| Crystal | Symmetry | Method | Reuss bulk modulus at 300 K by PBEsol [GPa] |
|---|---|---|---|
| CeAlSi2 | P-3m1 | PBEsol, Reuss's bound at 300 K | 84 |